{"formula": "Ti3Pb", "sg": "P63/mmc", "case": "at a (0001) biaxial strain of +1.2%", "xc": "r²SCAN+rVV10", "D(E) averaged from about 0.4 eV below to about 0.4 eV above EF [states/eV per atom]": 1.155}
{"formula": "Hf2SSe2Te", "case": "niobium substituting for hafnium (Nb(Hf)) (next to 2 S, 2 Se and 2 Te) in a sheet, 25% Nb doping", "xc": "DFT-PBEsol", "D(E) averaged from about 0.4 eV below to about 0.4 eV above EF [states/eV per atom]": 0.353}
{"formula": "CoPtB", "sg": "Fmmm", "xc": "DFT-PBEsol", "remark": "doubtful: the average over energy may be far from the value at the Fermi level itself, and can even change the other way", "D(E) averaged from about 0.4 eV below to about 0.4 eV above EF [states/eV per atom]": 0.885, "spin polarization P close to the Fermi level [%]": -45.89}
{"formula": "Fe2Co4InAl", "sg": "R-3m", "case": "Cr substituting for Fe, 12.5% Cr", "xc": "DFT-PBEsol", "remark": "doubtful: the average over energy may be far from the value at the Fermi level itself, and can even change the other way", "D(E) averaged from about 0.4 eV below to about 0.4 eV above EF [states/eV per atom]": 0.565, "spin polarization P close to the Fermi level [%]": 5.19}
{"formula": "C15 RbBi2", "case": "cadmium substituting for bismuth (Cd(Bi)), 6.25% Cd doping", "xc": "DFT-PBE", "remark": "doubtful", "D(E) averaged from about 0.4 eV below to about 0.4 eV above EF [states/eV per atom]": 0.424}
{"formula": "C15 NaPt2", "case": "neutral vacant platinum site (Va(Pt)), simulation box of 24 atoms", "xc": "DFT-PBE", "remark": "doubtful", "D(E) averaged from about 0.4 eV below to about 0.4 eV above EF [states/eV per atom]": 0.466}
{"formula": "HfZr2NbO8", "sg": "Cmm2", "xc": "DFT-PBEsol", "remark": "doubtful", "D(E) averaged from about 0.4 eV below to about 0.4 eV above EF [states/eV per atom]": 0.350}
{"formula": "C15 CaPd2", "case": "neutral vacant palladium site (Va(Pd)), simulation box of 24 atoms", "xc": "DFT-PBE", "D(E) averaged from about 0.4 eV below to about 0.4 eV above EF [states/eV per atom]": 0.494}
{"formula": "NbTaAl6", "sg": "Cmmm", "case": "Ge substituting for Al (site 2 of 3), 1 in 24", "xc": "DFT-r2SCAN", "D(E) averaged from about 0.4 eV below to about 0.4 eV above EF [states/eV per atom]": 0.176}
{"formula": "TaNbCo6", "sg": "P4/mmm", "case": "zirconium substituting for tantalum (Zr(Ta)), on 1 of 4 sublattice sites", "xc": "DFT-PBE", "D(E) averaged from about 0.4 eV below to about 0.4 eV above EF [states/eV per atom]": 1.141}
{"formula": "TaRu2Al", "sg": "P4/mmm", "case": "zinc substituting for aluminum (Zn(Al)), on 1 of 8 sublattice sites", "xc": "DFT-r2SCAN", "D(E) averaged from about 0.4 eV below to about 0.4 eV above EF [states/eV per atom]": 0.167}
{"formula": "Hf4CN3", "sg": "Cmmm", "case": "neutral vacant hafnium site (Va(Hf)) (next to 2 C and 4 N), simulation box of 32 atoms", "xc": "DFT-PBEsol", "D(E) averaged from about 0.4 eV below to about 0.4 eV above EF [states/eV per atom]": 0.208}
{"formula": "Ga3Te4", "sg": "Fd-3m", "case": "zinc substituting for gallium (Zn(Ga)) (4-fold site), 8.33% Zn doping", "xc": "DFT (LDA)", "D(E) averaged from about 0.4 eV below to about 0.4 eV above EF [states/eV per atom]": 0.294}
{"formula": "Ti4TaSiGe6", "sg": "P2", "xc": "DFT (LDA)", "D(E) averaged from about 0.4 eV below to about 0.4 eV above EF [states/eV per atom]": 0.505}
{"formula": "WAl12", "sg": "Im-3", "case": "neutral B interstitial, 26-atom cell", "xc": "DFT-PBE", "D(E) averaged from about 0.4 eV below to about 0.4 eV above EF [states/eV per atom]": 0.296}
{"formula": "Ba2YCu3O8", "sg": "P4/mmm", "case": "lanthanum substituting for barium (La(Ba)), on 1 of 4 sublattice sites", "xc": "WC", "D(E) averaged from about 0.4 eV below to about 0.4 eV above EF [states/eV per atom]": 0.419}
{"formula": "Ti6CN5", "sg": "P-1", "case": "boron substituting for nitrogen (B(N)) (site 1 of 3), on 1 of 10 sublattice sites", "xc": "r²SCAN+SOC", "D(E) averaged from about 0.4 eV below to about 0.4 eV above EF [states/eV per atom]": 0.351}
{"formula": "Ni4GeSi3", "sg": "Pm", "case": "cobalt substituting for silicon (Co(Si)) (site 1 of 3), on 1 of 12 sublattice sites", "xc": "DFT-PBE", "D(E) averaged from about 0.4 eV below to about 0.4 eV above EF [states/eV per atom]": 0.376, "spin polarization P close to the Fermi level [%]": -20.86, "cell spin magnetic moment [Bohr magnetons]": 1.99, "largest local spin magnetic moment μ_spin [Bohr magnetons]": 1.701}
{"formula": "LaCuSb2", "sg": "P4/nmm", "case": "neutral copper on the antimony site (Cu(Sb)) (4-fold site), simulation box of 32 atoms", "xc": "DFT-r2SCAN", "D(E) averaged from about 0.4 eV below to about 0.4 eV above EF [states/eV per atom]": 0.290}
{"formula": "MoVS2Se2", "sg": "P-6m2", "case": "neutral sulfur on the molybdenum site (S(Mo)), simulation box of 24 atoms", "xc": "DFT-r2SCAN", "D(E) averaged from about 0.4 eV below to about 0.4 eV above EF [states/eV per atom]": 0.231, "spin polarization P close to the Fermi level [%]": -6.22, "cell spin magnetic moment [Bohr magnetons]": 3.986, "largest local spin magnetic moment μ_spin [Bohr magnetons]": 1.083}
{"formula": "HfZrCo2Ni2Si4", "sg": "C2/m", "xc": "DFT-r2SCAN", "D(E) averaged from about 0.4 eV below to about 0.4 eV above EF [states/eV per atom]": 0.615}
{"formula": "PtPdNi2Si3Ge", "sg": "Pm", "xc": "DFT-PBEsol", "D(E) averaged from about 0.4 eV below to about 0.4 eV above EF [states/eV per atom]": 0.273, "E_mix (ref. PtPdNi2Si4 and PtPdNi2Ge4, both Pm) [meV per atom]": -0.412}
{"formula": "HfTaC2", "sg": "Cm", "case": "nitrogen substituting for carbon (N(C)) (site 1 of 6), 8.33% N doping", "xc": "DFT-PBEsol", "D(E) averaged from about 0.4 eV below to about 0.4 eV above EF [states/eV per atom]": 0.267}
{"formula": "SnSi3CGe3", "sg": "R3m", "xc": "DFT-PBE", "D(E) averaged from about 0.4 eV below to about 0.4 eV above EF [states/eV per atom]": 0.055}